Compound & Symmetry & Case & Functional & Remark & Result \\
\hline
α-cristobalite SiO2(101) with 4.9 × 10¹⁴ NH2 cm⁻² & - & etch step (*O)3Si(OH) + H2O(g) + H2O(g) → (*O)2Si(OH)2 + *OH + H2O(g) (H2O breaking the Si-O back bond, with a second H2O as the proton's relay), 1.63 nm² cell & HSE06-D3(BJ)//r2SCAN+rVV10 & r2SCAN+rVV10 missed its lab check on barriers; a better way to the gas may need less; a lower path may exist; the surface is metastable, as it has a lower form & effective barrier (largest energy rise from an earlier to a later state along the pathway, including desorption) 1.81 eV \\
gas-phase ion-pair formation e⁻ + La(SiMe3)Cl2 → La(SiMe3)Cl⁺ (rearranged) + Cl⁻ + e⁻ & - & - & B2GP-PLYP-D3(BJ)//ωB97X-D3(BJ) & not checked against measurements & thermodynamic threshold energy at 0 K 7.12 eV \\
amorphous In-Ga-Zn oxide (In:Ga:Zn = 2:1:3) & - & O atom (neighbours Zn at 1.93 Å (which has 4 O), Zn at 2.01 Å (3 O), Zn at 2.07 Å (4 O), In at 2.21 Å (6 O); 3.2 Å from the defect) at interstitial H (charge -1; as H on metal; nearest metals Zn at 1.7 Å, Zn at 1.9 Å, Zn at 2.5 Å, Zn at 2.8 Å and Zn at 3.1 Å) & r²SCAN & not checked against measurements; a learned potential made the glass; usually not the lowest form at this charge; includes a lasting rearrangement of the glass; without the cell's charged background, about 0.2 eV higher per unit of positive charge; with the core hole its sign may differ & O 1s BE shift (initial state only) vs. mean O BE of the defect-free film -0.08 eV; initial-state chemical shift of the O 1s XPS binding energy from the same atom's defect-free value 0.67 eV \\
Ru on the Mo site at the tetragonal MoSi2(110)‖β-Si3N4(0001) coincidence interface & - & one solute atom per 0.53 nm², matched at 3:1 surface cells, rotated by 29.9°, Si3N4 strained by 3.1% and 2.8% & PBEsol & not checked against measurements; an idealized interface, with no sites tried inside the Si3N4 & E_seg,min (from a substitutional site in bulk MoSi2, negative if bound) -2.28 eV \\
decomposition of surface-bound SiH3Cl to surface-bound SiH3 and Cl on Si-terminated IrSi(011) (b < a < c) bearing an Si precoverage of 7.6 per nm² & - & 1.57 nm² cell & harmonic transition-state theory on rev-vdW-DF2 & this method missed its lab check on clean surfaces' barriers; the surface itself rearranges & log₁₀(k_−1/s⁻¹), reverse step, per site with θ = 1 for each reacting adsorbate, T = 300 °C -0.1 \\
a-InGaZnO (In:Ga:Zn = 1:3:6) & - & O atom (bonded to 1 In, 1 Ga and 1 Zn; 3.43 Å from the defect) at an O vacancy (charge 0; the missing O was bonded to 1 In, 1 Ga and 2 Zn; nearest metals In at 1.6 Å, Ga at 1.9 Å, Zn at 2.1 Å, Zn at 2.1 Å and Zn at 3.5 Å) & HSE06 on r2SCAN geometries & such values missed their lab check; a learned potential made the glass & ¹⁷O quadrupolar coupling constant C_Q 3.32 MHz \\
the reactant complex of the gas-phase protolysis MoO2(acac)2 + (CH3)3CNH2 → MoO2((CH3)3CNH)(acac) + Hacac & - & singlet; Hacac: acetylacetone (enol), acac: acetylacetonate & r2SCAN-D4//ωB97X-D3(BJ) & not checked against measurements & enthalpy minus the summed enthalpies of the isolated reactants, all at 298 K -25.4 kJ/mol \\
non-crystalline Ga2O3 & - & O atom (bonded to 3 Ga; 2.08 Å from the defect) at an O vacancy with one H 2.3 Å away (charge -1; as H on metal; the missing O was bonded to 3 Ga; the metals nearest to the vacant site are Ga at 1.0 Å, Ga at 1.7 Å, Ga at 3.0 Å, Ga at 3.5 Å and Ga at 3.6 Å) & LAK on r2SCAN geometries & such values missed their lab check; a learned potential made the glass; metals trap two of the electrons; includes a lasting rearrangement of the glass & ¹⁷O quadrupolar coupling constant C_Q 5.56 MHz \\
hydroxylated anatase TiO2(001), with 4.7 terminal OH per nm² & - & C atom (in C6H18N3Zr; bonded to 3 H and N; one of 6 alike) of the adsorbed product of the step O-H* + Zr(NMe2)4 → O-Zr(NMe2)3* + HNMe2, coverage 0.78 per nm² & PBEsol ΔSCF on r2SCAN+rVV10 geometries & its lab check passed, but had no case like this; the real surface's full reconstruction is left out; the product may have lower forms & EB(C 1s) (adsorbate-free surface E_vac = 0, calibrated to one experimental line) 290.66 eV \\
wurtzite ZnO & P63mc & Sb on Zn's site, net spin 0 μB at charge +3 and 1 μB at charge +2, in a metastable form at charge +3 & DD-r2SCAN & one charge is never the lowest (negative U); from an extrapolated curve; such values missed their lab check & ΔE_rel at q = +2, initial geometry q = +3 0.85 eV; Huang–Rhys factor in charge state +2, starting from the geometry of charge state +3 24 \\
hexagonal La2O3 & P-3m1 & Y on La's site next to a vacancy of O, charge +2, on the O site with 4 La at 2.37 to 2.45 Å, atom: O with 1 Y at 2.39 Å and 5 La at 2.67 to 3.03 Å, 2.4 Å from the defect & PBEsol ΔSCF on r2SCAN geometries & such values missed their lab check & oxygen 1s core-electron binding energy minus its value at the same site in the defect-free lattice 0.26 eV; O 1s XPS chemical shift vs. the mean of all oxygen sites in the defect-free crystal 0.00 eV \\
monoclinic ZrO2 & P21/c & Se on O's site, on the O site with 3 Zr neighbours at a mean 2.09 Å, net spin 0 μB at charge +2 and 1 μB at charge +1, in a metastable form at charge +2 & HISS & it has rearranged away from the named sites; one charge is never the lowest (negative U); from an extrapolated curve; such barriers missed their lab check, and real ones can be far lower & classical electron capture barrier at charge +2 from the configuration coordinate diagram 0.15 eV \\